Computed values

At the r2SCAN+rVV10 level, the reaction O-[C3H9Si]* + Ru(EtCp)2 → O-Ru(EtCp)* + [C3H9Si]EtCp (Ru(EtCp)2 = bis(ethylcyclopentadienyl)ruthenium) at a full inhibitor layer of (dimethylamino)trimethylsilane (bound by SiMe3(NMe2) + H* → SiC3H9* + C2H7N; 2.5 per nm²), less one molecule per cell, on non-crystalline HfO2 with 6.7 surface OH groups per square nanometer (lateral cell area: 1.19 nm²) (remark: not checked against measurements; a higher saddle may lie on the way; an unconfirmed saddle; one patch of a glass that a learned potential made) shows a transition-state energy (relative to the separated reactants) of 3.40 eV and an activation barrier (from the adsorbed state) of 4.45 eV. At the r2SCAN+rVV10 level, Si(OEt)4 adsorbed on Si(110), with one H on each top Si atom (molecular adsorbate, areal density 0.80 nm⁻²) (remark: not checked against measurements) shows an adsorption energy (negative if bound) of -0.60 eV. At the DD-r2SCAN level, a F-for-O substitution paired with a vacant O site in ordered Hf0.5Zr0.5O2 in Pc (alloy with ordered site occupancies, energetically preferred defect structure taken separately for each charge) (remark: not checked against measurements) shows a transition level above valence band (+1/0) of 5.35 eV, a pressure coefficient of the transition level's height above the valence band (+1/0) of 9 meV/GPa and a pressure coefficient of the transition level's depth below the conduction band (+1/0) of 5 meV/GPa. According to rev-vdW-DF2, atomic P adsorbed on Si-terminated MnP-type RhSi(011) (axes b < a < c) has a shortest bond from adsorbate P to surface Si of 2.25 Å and a shortest bond from adsorbate P to surface Rh of 2.49 Å. At the transition-state theory on ωB97M-V//PBE0-D3(BJ) level, the gas-phase reaction ZnCl(StBu) → ZnCl(SH) + Me2C=CH2 (remark: not checked against measurements) shows a log10 of the high-pressure rate constant in s⁻¹ (200 °C) of -10.3, a log10 of the high-pressure rate constant in s⁻¹ (300 °C) of -5.9 and a log10 of the high-pressure rate constant in s⁻¹ (400 °C) of -2.9. According to ωB97X-D3(BJ) (ωB97X-V for some structures), an intermediate in the gas-phase formation of MoHBr3 and BH2Br from MoBr4 and BH3 via ligand exchange (on the triplet surface, with both reactant-side and product-side bonds) has an entropy at 298 K and 1 bar relative to the separated reactants of -139.3 J/(mol K). At the ωB97X-D3(BJ) level, an intermediate of the gas-phase ligand exchange Cu(Me-amd) + AlH3 → CuH + AlH2(Me-amd) (singlet, with both the old and the new bonds; Me-amd: N,N'-dimethylacetamidinate) shows an entropy at 298 K and 1 bar relative to the separated reactants of -170.6 J/(mol K), a Cu-Al distance (additional bond between the two reactants) of 2.44 Å, a Cu-Al Mayer bond order (additional bond between the two reactants) of 0.43 and a total Hirshfeld charge on the first reactant's atoms of 0.26 e. According to r2SCAN + a Boltzmann size-effect model, Ir2P in Fm-3m ((001) top surface, current along [110], single crystal with fully diffuse surfaces) (remark: not checked against measurements; its bulk resistivity comes from a calculation that missed its lab check; the lattice has imaginary phonons at 295 K in one or more functionals) has a thin-film resistivity at 295 K (5 nm thick) of 10.8 μΩ cm, a thin-film resistivity at 295 K (10 nm thick) of 7.48 μΩ cm and a thin-film resistivity at 295 K (20 nm thick) of 5.62 μΩ cm.